{"compound": "Ba4SO3", "space_group": "Pm-3m", "method": "LDA", "remark": "doubtful: it includes the strain energy of another functional's geometry", "ΔE_mix vs. Fm-3m BaO and Fm-3m BaS [meV/atom]": 205.2}